First-principles data

Crystal  Case  Theory  Remark  Work function of the uncoated surface [eV]
clean iridium (111) surface  ordered monolayer of C6H6O (R-OH → RO* + ½ H2, R = phenyl), coverage 4.49 molecules nm⁻², 2 per surface cell  BEEF-vdW on rev-vdW-DF2 geometries  not checked against measurements  5.72
bare WC(0001), ending in W  ordered monolayer of the amine C8H19N (R-NH2 → RNH2*, R = octyl), 5.47 molecules per nm², 2 per cell  optB88-vdW on rev-vdW-DF2 geometries  not checked against measurements; noisy by about 0.05 eV  5.08
clean tantalum (110) surface  ordered monolayer of the carboxylic acid C7H5F9O2 (R-COOH → RCOO* + ½ H2, R = 1H,1H,2H,2H-perfluorohexyl), coverage 3.72 molecules nm⁻², 2 per surface cell  BEEF-vdW on rev-vdW-DF2 geometries  not checked against measurements  5.01
bare Al(111)  ordered monolayer of the phosphonic acid C8H19O3P (R-PO(OH)2 → RPO3H* + ½ H2, R = octyl), 4.15 molecules per nm², 2 per cell  r2SCAN+rVV10 on rev-vdW-DF2 geometries  not checked against measurements  4.15
clean platinum (111) surface  ordered monolayer of the phosphonic acid C6H2F5O3P (R-PO(OH)2 → RPO3H* + ½ H2, R = pentafluorophenyl), coverage 3.75 molecules nm⁻², 2 per surface cell  rev-vdW-DF2  not checked against measurements  5.99
theta-TaN(0001) terminated by Ta  ordered monolayer of the thiol C6H6S (R-SH → RS* + ½ H2, R = phenyl), coverage 3.84 molecules nm⁻², 2 per surface cell  rev-vdW-DF2  not checked against measurements  5.28
unfunctionalized RuO2(110)  ordered monolayer of the phosphonic acid C8H19O3P (R-PO(OH)2 → RPO3H* + H*, R = octyl, H* on a surface anion), coverage 3.4 molecules nm⁻², 2 per surface cell  rev-vdW-DF2  not checked against measurements; r2SCAN+rVV10's magnetism here may be an artefact  5.68
clean tungsten (110) surface  ordered monolayer of the phosphonic acid C11H23O3P (R-PO(OH)2 → RPO3H* + ½ H2, R = undec-10-enyl), coverage 4.72 molecules nm⁻², 1 per surface cell  optB88-vdW on rev-vdW-DF2 geometries  not checked against measurements; noisy by about 0.05 eV  5.07